DFT results

When MgNi(1 1 0) surface (Pm-3m) (6.4 Å thick film) is calculated with r2SCAN+rVV10, the DOS near EF (about ±0.2 eV) is 0.495 states/eV per atom. We ran optB88-vdW on a Liᵢ⁰ center in ordered Hf₀.₇₅Zr₀.₂₅O₂ (I-42m) (vs. pure elements, 24 atoms/cell) (remark: doubtful: it includes the strain energy of another functional's geometry) and found that its E_f is 2.10 eV. When ZrHfCN (R3m) is calculated with PBE, the DOS near EF (about ±0.4 eV) is 0.241 states/eV per atom. When CaSrSi(0 0 1) surface (Pnma) (9.0 Å thick film) is calculated with PET-OMat-S (machine-learned potential), the surface energy is 0.54 J/m². We ran PBEsol on a sheet of Al4InGaTe2Se4 (remark: doubtful) and found that its IP is 5.50 eV. When B₃As₂Sb (P3m1) is calculated with PET-OMAD-S+D3(BJ) (machine-learned potential), the heat of formation is 0.15 eV/atom. When ZnSiCS(11-20) surface (R3m) (4.9 Å thick film) is calculated with PBEsol, the surface energy is 1.29 J/m². We ran revPBE on the (111) surface of Ag (Fm-3m) (4.8 Å film) (remark: doubtful: it includes the strain energy of another functional's geometry) and found that its surface energy is 0.61 J/m². In the lab, Ag (Fm-3m) shows a mean surface energy of 1.12 J/m² (polycrystal). When PdNa₂C₂ (P-3m1) is calculated with PBEsol, the heat of formation is 0.08 eV/atom. We ran HSE06 on ordered Sc₀.₈In₀.₂N(0 1 0) surface (Immm) (6.8 Å thick film) and found that its theoretical electronic band gap is 1.81 eV. When the (110) surface of NbRu2Al (P4/mmm) (4.4 Å film) is calculated with AM05, the DOS near EF (about ±0.2 eV) is 1.004 states/eV per atom. When PdRbCsCl₆ (F-43m) is calculated with PBEsol+SOC, the electron effective mass m* is 0.79 m_0. When the (110) surface of Hf6C5 (C2/m) (9.4 Å film) is calculated with PBEsol (remark: doubtful: it includes the strain energy of another functional's geometry), the surface energy is 3.04 J/m². When ordered Ga₀.₅Al₀.₅N(0 1 0) surface (Cm) (7.9 Å thick film) is calculated with PBE+D3 (remark: doubtful: it includes the strain energy of another functional's geometry), the surface energy is 2.30 J/m². When Mo6C5 (C2/m) is calculated with SevenNet-l3i5 (machine-learned potential), the mean atomic volume is 11.3 Å³/atom. When Ge₂Sb₂S₅ (P-3m1) is calculated with HSE06@PBE, the theoretical minimum direct band gap is 0.738 eV. When NiCoAs₂(11-20) surface (P-3m1) (7.2 Å thick film) is calculated with r2SCAN, the work function Φ is 5.15 eV. We ran HSE06 on InGa2P3 (I-4m2) and found that its theoretical widest band gap in the vicinity of the Fermi level is 2.029 eV and its theoretical ε(lowest unoccupied) − ε(highest occupied) is 2.029 eV. When thortveitite-type cadmium pyroarsenate(1 1 0) surface (11.1 Å thick film) is calculated with PBE, the ⟨dNN⟩ is 1.825 Å, the film thickness measured between the outermost atomic centers is 10.18 Å and the minimum atomic pair distance r_min is 1.710 Å. When a neutral Si vacancy in α-quartz SiO2 (P3121) (27-atom cell) is calculated with PBE, the total spin moment ms of the cell is 4 μB and the highest spin moment of any atom is 0.795 μB. We ran PBE on a Ge_Si⁰ center in Ge₂SiN₄ (I-42d) (vs. pure elements, 28 atoms/cell) and found that its E_f is 2.41 eV. When ordered K₀.₅Na₀.₅H(1 1 0) surface (P4/mmm) (15.4 Å thick film) is calculated with rSCAN, the electron affinity χ is 0.79 eV. We ran PBE+D3(BJ) on a two-dimensional (2D) nanosheet of InBiSb₄Te₉ (Cm) (2 layers thick) and found that its ⟨dNN⟩ is 3.004 Å, its separation of the outermost nuclei along the surface normal is 17.44 Å and its average interlayer distance d is 10.01 Å. We ran PBEsol on fcc calcium(1 1 0) surface (17.4 Å thick film) and found that its surface energy is 0.60 J/m². We ran r2SCAN+D3(BJ) on a Sbᵢ⁰ center in geversite (platinum diantimonide) (supercell of 48 atoms) and found that its DOS near EF (about ±0.4 eV) is 0.232 states/eV per atom. We ran PBE+D3(BJ) on PdTa₂S₆ (C2/m) and found that its average interlayer distance d is 5.688 Å. We ran WC on Sb substituting for Se (next to 1 Cd, 2 Hg and 1 Zn) in Cd2ZnHgSSe3 (Pm) (1 in 12) and found that its energy of substitution is 1.80 eV. When Cd substituting for In in InAu2Bi (P-6m2) (1 in 8) is calculated with PET-OMat-S (machine-learned potential), the energy of substitution is 0.18 eV. When AlB₂P₂As (P3m1) is calculated with PET-OMAD-S (machine-learned potential), the mean atomic volume is 15.0 Å³/atom. When Al₄ZnCu (I422) is calculated with PBEsol, the DOS near EF (about ±0.4 eV) is 0.275 states/eV per atom. We ran HSE06@PBE on stannic oxide(0001) surface (P3₂21) (8.4 Å thick film) and found that its theoretical electronic band gap is 3.47 eV. Measurements on bulk SnO2 (tetragonal) find a band gap of 3.6 eV (bulk value). We ran PBEsol on hafnia(1 0 0) surface (P4₂/nmc) (7.1 Å thick film) and found that its ⟨dNN⟩ is 2.000 Å, its film thickness measured between the outermost atomic centers is 5.630 Å and its minimum atomic pair distance r_min is 1.983 Å.